Calculated properties

r2SCAN predicts that orthorhombic YRh2P (Cmcm) has a permittivity at 633 nm (ε1) of -1.5 and a permittivity at 633 nm (ε2) of 21. r2SCAN+rVV10 predicts that orthorhombic Sr3Ni (Cmcm) has a bulk modulus of 19 GPa.